Simulation summary

Task: estimate the r2SCAN+rVV10 result for the reaction CoCp(CO)2 → Co(C5H5)(CO)* + CO* (CoCp(CO)2 = dicarbonyl(cyclopentadienyl)cobalt) at a full inhibitor layer of butanethiol (bound by BuSH → C4H9S* + ½ H2; 5.7 per nm²), less one molecule per cell, on Ru(0001) (clean surface) (lateral cell area: 1.57 nm²) (remark: not checked against measurements; the inhibitors move aside, over an unknown barrier).
Answer: final-state energy with products adsorbed, relative to reactants at infinite separation -1.97 eV

Task: estimate the rev-vdW-DF2//r2SCAN+rVV10 result for the etch step *WCl3 + *Cl → WCl4(g) (the W is an adatom, and takes Cl from the terrace) on W(110) with 5.3 Cl/nm² on the terrace (lateral cell area of 1.13 nm²) (remark: not checked against measurements; the open-shell product is less sure).
Answer: reaction energy including product desorption 5.09 eV and desorption energy of the gaseous reaction product 4.62 eV

Task: estimate the transition-state theory on ωB97M-V//r2SCAN+rVV10 result for the reaction Si-H* + Si2H6 → Si-SiH2(SiH3)* + H2 on Si(110), with one H on each top Si atom (1.25 nm² cell, gas at 10 Pa) (remark: r2SCAN+rVV10 missed its lab check on sticking probabilities; with estimated vibrations).
Answer: log₁₀ of the net reaction rate per surface site (s⁻¹) at 150 °C, side reactions ignored -29.7, log₁₀ of the net reaction rate per surface site (s⁻¹) at 250 °C, side reactions ignored -23.8, log₁₀ of the net reaction rate per surface site (s⁻¹) at 350 °C, side reactions ignored -19.7 and log₁₀ of the net reaction rate per surface site (s⁻¹) at 450 °C, side reactions ignored -16.7

Task: estimate the DFT-LDA result for rock salt GaN with Lu on 50% of the cation sites (stress-free, one quasi-random Ga24Lu24N48 cell) (remark: the same calculation in r2SCAN+rVV10 missed its lab check).
Answer: energy relative to the wurtzite phase 203.9 meV per formula unit

Task: estimate the HSE06 hybrid DFT result for S at the F position in rutile magnesium fluoride (remark: a further charge may be stable; not checked against measurements).
Answer: minimum stable charge q_min -1 e

Task: estimate the r2SCAN meta-GGA result for interstitial F next to interstitial H in monoclinic HfO2 (P21/c) (charge +1, C1 symmetry, local vibrational mode: the 2nd highest of 3, a bend or wag of H across its bond to O).
Answer: harmonic frequency ω 915 cm-1 and harmonic frequency ω with an O atom 0.97 Å away from the defect's H labeled as ¹⁸O instead of ¹⁶O 911 cm-1

Task: estimate the RPBE result for Al3Ni (Pnma) (remark: not checked against measurements).
Answer: e-ph coupling constant 0.324, transport e-ph coupling strength in the a direction, λ_tr,a 0.300, transport electron-phonon coupling constant λ_tr along b 0.327, transport EPC constant λ_tr (c axis) 0.315 and ω_log 22.5 meV

Q: What does HISS give for H interstitial close to the Si(001)/Si4O5N2 interface (0.9 Å into Si from interface 2, 1 N bond(s) at q = +1, 1 Si bond(s) at q = -1) (remark: one site in one model; its depth differs with its charge; the same calculation in HSE06 missed its lab check)?
A: The Fermi energy relative to the Si VBM at which charge states +1 and -1 are equally stable is 1.25 eV.